First-principles data

atomic C adsorbed on Al/Co-terminated CoAl(110) precovered with 4.4 N per nm², 0.91 nm² cell by rev-vdW-DF2 (remark: the program warned about an electronic state) -> shortest bond from adsorbate C to surface Co 1.74 Å, shortest bond from adsorbate C to surface Al 2.22 Å
CCC adsorbed on the Co/Si-terminated CoSi2(110) surface by rev-vdW-DF2 -> shortest bond from adsorbate C to surface Co 1.90 Å, shortest bond from adsorbate C to surface Si 1.91 Å, C-C bond length within the adsorbate 1.31 Å